DFT results

Compound; Functional; Result
B hop at the Si(001)–SiO2 boundary (model B, path Si²⁺-O-Ge, Ge-for-Si⁴⁺ substitution, across 21, θ(Si-O-Si) = 150°); HSE06 (VASP, on a learned potential's structure, mesh: 2); "reaction energy ΔE for the diffusion step -0.603 eV; migration barrier Em 0 eV"
Si hopping along Si²⁺-O-Ge(for Si³⁺) at a Si(110)/SiO2 interface, model D (across 12: Si-O-Si 134°) at +4.0% strain; PET-MAD (a learned potential); "formation energy with respect to the atom in crystalline silicon 2.73 eV; reaction energy ΔE for the diffusion step -0.433 eV"
Σ5 (100) twist grain boundary in Mo (structure 2); LDA (VASP, on a learned potential's structure); specific grain-boundary energy 2.56 J m⁻²
oxygen chemisorbed on a one-atom-thick molybdenum overlayer on rhodium on the (111) face of iridium; PET-MAD (a learned potential); "E_ads(O) at 1/4 ML -5.16 eV; oxygen adsorption energy for the coverage step from 1/4 to 1/2 ML -5.06 eV; incremental adsorption energy of O from 1/2 to 1 ML coverage -4.60 eV; perpendicular O vibrational frequency at 1/4 ML 527 cm^-1"